DFT results

Compound & Space group & Functional & E_form [eV/atom] \\
\hline
SrYSi4 & I-4m2, No. 119 & WC & -0.51 \\